Calculated properties

Cr₂Ni₅Ru [Immm] by r²SCAN => electron occupation of the 3d subshell per chromium atom 5.1, centroid of the occupied Cr 3d PDOS (E_F = 0) -2.24 eV, electron occupation of the 3d subshell per nickel atom 8.8, centroid of the occupied Ni 3d PDOS (E_F = 0) -2.30 eV, electron occupation of the 4d subshell per ruthenium atom 7.3, centroid of the occupied Ru 4d PDOS (E_F = 0) -3.34 eV